HSE06 hybrid DFT run on AlLa2Si (Pmc21), (010) surface, 18.2-Å-thick slab (remark: doubtful: it includes the strain energy of another functional's geometry) finished: specific surface energy = 1.15 J/m2
DFT (PBEsol) run on Ti2Pd5 (C2/c), (001) surface, 3.5 Å film finished: specific surface energy = 2.07 J/m2
r2SCAN meta-GGA run on ZnCd2S3 (P63mc), (10-10) surface, 6.9-Å-thick slab finished: specific surface energy = 0.38 J/m2
HSE06 hybrid DFT run on AlTi8 (I4/mmm), (001) surface, 3.9-Å-thick slab (remark: doubtful: it includes the strain energy of another functional's geometry) finished: specific surface energy = 1.71 J/m2
r2SCAN meta-GGA run on NiNb4P (P4/mcc), (101) surface, 5.8-Å-thick slab finished: specific surface energy = 2.39 J/m2
DFT (PBEsol) run on Zn2OS (I-42d), (110) surface, 5.2-Å-thick slab finished: specific surface energy = 0.67 J/m2
PET-OMAD-S (machine-learned potential) run on Al5Rh4Ru (P4/mmm), (101) surface, 5.8-Å-thick slab finished: specific surface energy = 2.73 J/m2
DFT (PBEsol) run on Pt4Ag (I4/m), (100) surface, 9.4 Å film finished: specific surface energy = 2.15 J/m2
DFT (PBEsol) run on B5SbAs4 (R3m), (11-20) surface, 3.4-Å-thick slab finished: specific surface energy = 1.13 J/m2
r2SCAN meta-GGA run on Cu2SrBaSi2 (P-3m1), (11-20) surface, 8.2-Å-thick slab finished: specific surface energy = 0.91 J/m2
optB88-vdW run on ZrYHCl (R3m), (11-20) surface, 3.5-Å-thick slab (remark: doubtful: it includes the strain energy of another functional's geometry) finished: specific surface energy = 1.06 J/m2
EAM (force field) run on Cu2Au3Pd3 (Immm), (100) surface, 3.9-Å-thick slab finished: specific surface energy = 1.43 J/m2
DFT-LDA run on Li3Tl2Br5 (C2/m), (010) surface, 8.3 Å film (remark: doubtful: it includes the strain energy of another functional's geometry) finished: specific surface energy = 0.31 J/m2
r2SCAN+SOC run on SnTi2N (P63/mmc), (11-20) surface, 4.7-Å-thick slab (remark: doubtful: it includes the strain energy of another functional's geometry) finished: specific surface energy = 1.63 J/m2
r2SCAN meta-GGA run on Au6RhZr2 (C2/m), (100) surface, 12.0-Å-thick slab finished: specific surface energy = 1.32 J/m2
HISS run on IrPTe (P213), (001) surface, 9.0 Å film (remark: doubtful: it includes the strain energy of another functional's geometry) finished: specific surface energy = 1.39 J/m2
PBEsol+U run on double perovskite NiMnIn2O6, (010) surface, 8.0-Å-thick slab (remark: doubtful: it includes the strain energy of another functional's geometry) finished: specific surface energy = 1.63 J/m2
r2SCAN meta-GGA run on MgCoGe (P4/nmm), (100) surface, 13.4 Å film finished: specific surface energy = 1.52 J/m2
mBEEF run on Ti3Fe2Ga (P4/mmm), (101) surface, 8.3 Å film (remark: doubtful: it includes the strain energy of another functional's geometry) finished: specific surface energy = 2.31 J/m2
HSE06 hybrid DFT run on ScTe2 (Immm), (100) surface, 11.7-Å-thick slab (remark: doubtful: it includes the strain energy of another functional's geometry) finished: specific surface energy = 0.61 J/m2
HSEsol run on RhIr3 (P63/mmc), (0001) surface, 4.4-Å-thick slab (remark: doubtful: it includes the strain energy of another functional's geometry) finished: specific surface energy = 2.71 J/m2
PET-MAD-S 1.6 (machine-learned potential) run on SnAg2RaSe4 (I222), (100) surface, 10.5-Å-thick slab (remark: doubtful: the cells may differ in a second way, such as a distortion that only some of them made, so their differences needn't come from the stated change) finished: specific surface energy = 0.39 J/m2
HISS+SOC run on Cs2SiH6 (P-3m1), (11-20) surface, 11.5 Å film (remark: doubtful: it includes the strain energy of another functional's geometry) finished: specific surface energy = 0.29 J/m2
DFT (PBEsol) run on Ga2SiS (I-42d), (110) surface, 5.9-Å-thick slab finished: specific surface energy = 0.78 J/m2